KNaGdNbO5 [P4/nmm, tetragonal] | r2SCAN | ρ_calc: 4.95 g/cm^3 | energy relative to competing phases: -7 meV per atom | E_coh: 5.86 eV/atom
In3SiO6 [R-3, rhombohedral] | r2SCAN | spread of SC gap Δ(k) over the FS, r2SCAN: 9 % | clean-limit coherence length (r2SCAN): 87 nm | London magnetic penetration depth of the defect-free crystal from r2SCAN: 83 nm | r2SCAN-calculated λ × mean-squared phonon energy: 746 meV² | ω_log: 22.3 meV